diamond cubic Si (Fd-3m, no. 227), nearest-neighbor In_Si–Ga_Si pair, charge -1, spin 1/2, about C3v symmetry, nucleus: In with 3 Si at 2.52 Å and 1 Ga at 2.68 Å, part of the defect, 2.68 Å from the atom with the most spin
functional: r2SCAN on HSE06 geometries
spin-up minus spin-down electron count in the atom's Voronoi cell: 0.214 electrons